First-principles data

According to HSE06, Sr2In3Sn (Cm) has a calculated band-gap energy of 0.00 eV.

According to HSE06, Ge₃Pb₅ (R3m) has a calculated band-gap energy of 0.00 eV.

At the HSE06 level, Ag4TiTe3S (Cm) shows a calculated band-gap energy of 1.63 eV.

According to SCAN, SrLaAuGa (F4̄3m) (on the lattice of CaLaAuGa) has a calculated band-gap energy of 0.00 eV.

At the HSE06 level, CaS (P63/mmc) (+0.5% uniaxial strain along [11-20]) shows a calculated band-gap energy of 3.64 eV. Measurements on unstrained CaS (Fm-3m) find a band gap of 4.4 eV.

According to HSE06, Al₂LaPtGa (I4mm) has a calculated band-gap energy of 0.00 eV.

At the DD-PBE0 level, K₂NaIBr₂ (Immm) shows a calculated band-gap energy of 6.29 eV.

At the r²SCAN level, Tl₂PdHgCl₆ (C2/m) (+3% shear strain between [001] and [010]) shows a calculated band-gap energy of 1.64 eV.

According to TM, ordered Mg₀.₄Zn₀.₆Se (R3m) has a calculated band-gap energy of 1.78 eV.

At the TPSS level, Fr₂CuAgTiS₄ (C222) shows a calculated band-gap energy of 1.65 eV.

According to LDA, V₂WGe₂Si₄ (C222) has a calculated band-gap energy of 0.00 eV.

According to GW (G0W0@r²SCAN), weberite-type La₃TaO₇ (+0.5% uniaxial strain along [100]) has a calculated band-gap energy of 5.39 eV. Measurements on unstrained La3TaO7 (orthorhombic weberite, Cmcm) find a band gap of 4.6 eV.

According to HSE06, TaCuSi₂ (P4/nmm) (on the lattice of HfCuSi2) has a calculated band-gap energy of 0.00 eV.

At the PBEsol+DMFT level, Co₄Ti₃Mn (Im3̄m) shows a calculated band-gap energy of 0.00 eV.

At the evGW0@r²SCAN level, MgZnSe2 (R3m) shows a calculated band-gap energy of 3.34 eV.

According to HSE06, ordered In₀.₅Ga₀.₂₅Al₀.₂₅Sb (I4̄) has a calculated band-gap energy of 0.83 eV.

At the LDA level, TlNaTeBr₄Cl₂ (C2) (on the lattice of KNaTeBr4Cl2) (remark: doubtful: it relaxed to a cell whose proportions differ from the given one's by over 8%) shows a calculated band-gap energy of 1.63 eV.

At the optPBE-vdW level, TeCl (C2/m) shows a calculated band-gap energy of 0.76 eV.

At the HSE06 level, HfZr2N (C2) (-1% uniaxial strain along [100]) shows a calculated band-gap energy of 0.00 eV.

According to DD-r²SCANH, defect chalcopyrite CdAl₂S₄ has a calculated band-gap energy of 4.74 eV. In the lab, it shows a band gap of 4.2 eV (tetragonal, approximate).

At the MS-PBEl level, Ba₂GaSn (Amm2) shows a calculated band-gap energy of 0.00 eV.

At the TM level, InB₄P₅ (R3m) shows a calculated band-gap energy of 0.00 eV.

At the DD-RSH-CAM level, CaMgTe₂ (Cmcm) shows a calculated band-gap energy of 2.58 eV.

According to Hartree-Fock, CdI2-type SnSe₂ (-1% uniaxial strain along [0001]) has a calculated band-gap energy of 6.61 eV. When unstrained SnSe2 (CdI2 type (C6), P-3m1) is measured, the band gap is 1.0 eV (indirect).

According to HISS+SOC, HfTaNb (Imma) (on the lattice of HfTaW) has a calculated band-gap energy of 0.00 eV.

At the HSE06 level, La₂Cu₂I (P6̄m2) shows a calculated band-gap energy of 0.00 eV.

According to HSE06, YMn2Sn2 (I4/mmm) (on the lattice of YMn2Ge2) has a calculated band-gap energy of 0.00 eV.

According to PBEsol+D3(BJ), BaHgPH (P4/nmm) has a calculated band-gap energy of 0.00 eV.

At the DD-r²SCANH level, CsAuTeSe₂ (C2/c) shows a calculated band-gap energy of 2.16 eV.

According to r²SCAN+rVV10, GeSO (Cm) has a calculated band-gap energy of 1.32 eV.

According to r²SCAN50, La₃YS₆ (P3m1) (-0.5% biaxial strain in the (11-20) plane) has a calculated band-gap energy of 5.47 eV.

According to LDA, LiYTe₂ (P3̄m1) has a calculated band-gap energy of 0.86 eV.